RPBE//rev-vdW-DF2 predicts that the reaction SiBr* + H* → HBr* + Si* on Si-terminated C49-TiSi2(021) (axes a < c < b) has an activation energy relative to the separately adsorbed reactants of 1.56 eV.
PBEsol + Landauer transport predicts that O at the Σ9 (114)[1-10] symmetric tilt grain boundary in fcc Cu (interstitial, 0.92 solute atoms per nm²) (remark: the same calculation in r2SCAN missed its lab check on pure metals' clean boundaries; a lower structure may exist; may not be converged) has an impurity-induced excess boundary resistance (resistance × area) of 0.101 fΩ m², a resistance-area product of 0.219 fΩ m², a mean electron reflection probability of 19.9 % and a G/A (Landauer) of 0.9092 ×10¹⁵ S/m².
PBEsol + Kubo-Greenwood predicts that amorphous LuSi (melt-quenched, atoms at rest) (remark: the same calculation in r2SCAN missed its lab check on glasses; a learned potential made the glass) has a residual resistivity of 242 μΩ cm.
transition-state theory on ωB97M-V//r2SCAN+rVV10 predicts that the reaction OH* + AcOH → OAc* + H2O (AcOH = acetic acid) on methylated amorphous SiO2 (a model of SiOCH), with 2.8 Si-CH3 and 1.4 OH per nm² (1.45 nm² cell, gas at 10 Pa) (remark: not checked against measurements; a lower, reacted state exists; one patch of a glass that a learned potential made; the slab may have a lower form) has an Arrhenius activation energy for desorption of the gaseous product at 250 °C of 0.26 eV and a log10 of the desorption rate constant of the gaseous product in s⁻¹ at 250 °C of 12.6.
DFT-r2SCAN predicts that an interstitial O2 molecule in amorphous In-Ga-Zn oxide (In:Ga:Zn = 2:1:1) (at a site beside a void where it rests at charge 0 as a triplet O2 molecule, with O bonded to In at 2.54 Å, In at 2.57 Å, and O bonded to no metal, Fermi level at the conduction band minimum, against O2 gas) (remark: a learned potential made the glass; not checked against measurements, and a related check on crystals missed; without dispersion; one site in one model) has a ΔE_f (charge 0) of 1.29 eV and a ΔE_f (charge -1) of 0.49 eV.
HSE06 on r2SCAN geometries gives an O atom (bonded to 3 In and 1 Zn; 2.63 Å from the defect) at an O vacancy holding one H (charge -1; as H on metal; the missing O was bonded to 1 In, 1 Ga and 1 Zn; nearest metals Zn at 1.6 Å, In at 2.0 Å, Ga at 2.5 Å, Zn at 3.1 Å and Zn at 3.5 Å) in amorphous InGaZnO4 quenched at 270 K/ps (remark: such values missed their lab check; a learned potential made the glass; it may ionize in a larger cell; metals trap two of the electrons, and in HSE06 such forms are almost never as stable as charge +1; includes a lasting rearrangement of the glass) a nuclear quadrupole coupling constant C_Q of ¹⁷O of 2.43 MHz.
CCSD(T)//PBE0-D3(BJ) gives the gas-phase reaction [Lu(NH2)3]2 → 2 Lu(NH2)3 (remark: not checked against measurements) a dissociation enthalpy ΔH at 298 K of 296.3 kJ/mol.
rev-vdW-DF2 predicts that *PF2O → *PFO + *F over Rh(111) (remark: not checked against measurements) has a Δ_rE for separately adsorbed species of 0.55 eV.
harmonic transition-state theory on r2SCAN+rVV10//rev-vdW-DF2 predicts that the surface reaction SiCl2N(C(CH3)(NCH3))(CH3)(ads) → Me-amd(ads) + SiCl2(ads) on RuSi(110) (CsCl structure type, Ru/Si termination) (Me-amd: N,N'-dimethylacetamidinate) (remark: the same calculation in rev-vdW-DF2 missed its lab check on barriers) has a log10(k_f/s⁻¹) at 200 °C of 7.6, a log10(k_f/s⁻¹) at 300 °C of 8.5 and a log10(k_f/s⁻¹) at 400 °C of 9.1.
PBEsol on r2SCAN+rVV10 geometries predicts that perovskite SrTiO3 with 2 Zr for Ti in 8 formula units (one quasi-random cell, stress-free, space group Cc, pseudocubic axes a ≤ b ≤ c) (remark: this method missed its lab check) has an optical dielectric constant ε_opt (E ∥ a) of 5.67, an electronic dielectric constant ε_∞ along b of 5.67 and an ε^∞_cc of 5.37.
transition-state theory on rev-vdW-DF2//r2SCAN+rVV10 gives the reaction N-MoCl4* + N2H4 → N-MoCl3(NHNH2)* + HCl (co-reactant's ligand exchange; following N-H* + MoCl5 → N-MoCl4* + HCl; the grafted Mo is bonded to one N of the surface; one surface proton has also moved) on β-Si3N4(0001) substrate with reactive-site densities of 6.0 NH2/nm² and 6.0 NH/nm² (A = 1.50 nm² per surface cell) (remark: r2SCAN+rVV10 missed its lab check on barriers; a lower path may exist; the products lie above the transition state; the saddle may be that of another motion) a common logarithm of the rate constant in s⁻¹ for the adsorbed reactant to cross the barrier at 300 °C of 4.8 and a common logarithm of the rate constant in s⁻¹ for the adsorbed reactant to cross the barrier at 400 °C of 6.1.
transition-state theory on r2SCAN+rVV10 predicts that MoO2Cl2 adsorbed on a full inhibitor layer of (dimethylamino)trimethylsilane (bound by SiMe3(NMe2) → SiC5H14N* + ½ H2; 1.8 per nm²) on clean Pt(111) surface (supercell area 1.67 nm², p_gas = 10 Pa) (remark: not checked against measurements; with estimated vibrations) has a base-10 logarithm of the equilibrium fractional coverage of the intact adsorbate at 400 °C, without reactions of -8.5.